First-principles data

When a Mg–vacancy defect pair (MgAl–VAl) in rhombohedral lanthanum aluminium oxide is calculated with HSE (remark: a level of Mg_Al–v_Al may be missing), the metastable (-/2-) level relative to the valence band maximum is 1.27 eV, the metastable (-/2-) level's depth below the conduction band minimum is 4.19 eV, the metastable (2-/3-) level relative to the valence band maximum is 1.62 eV, the metastable (2-/3-) level's depth below the conduction band minimum is 3.84 eV, the metastable (3-/4-) level relative to the valence band maximum is 1.42 eV and the metastable (3-/4-) level's depth below the conduction band minimum is 4.05 eV.
We ran HSE on a C–O defect pair (CN–ON) in sinoite (disilicon dinitride oxide) (remark: C_N–O_N(0) is lower with its parts further apart; C_N–O_N(-1) is lower with its parts further apart) and found that its metastable (0/-) level relative to the valence band maximum is 5.63 eV and its metastable (0/-) level's depth below the conduction band minimum is 0.96 eV.